First-principles data

1. Tl3Bi3Te5Se (Cm): PET-OMAD-S (machine-learned potential) GH 12.52 GPa, Young's modulus E in the Hill approximation 33.15 GPa, Poisson's ratio from the Hill-averaged bulk and shear moduli 0.324, aggregate compressional wave velocity VP 2.429 km/s, speed of sound (shear waves, polycrystal) 1.239 km/s, Debye characteristic temperature from elastic data 128.6 K
2. Mg2Hg3Te5 (I-4m2): WC (remark: doubtful: the gap is so narrow that the bands may be inverted) average electron effective mass 0.03 m0
3. Ta4Re (I4/m), under an applied pressure of 15 GPa: GGA-PBEsol cell volume per atom 16.0 A^3/atom
4. Ta2MoOs (Fm-3m): GGA-PBEsol formation enthalpy -0.38 eV/atom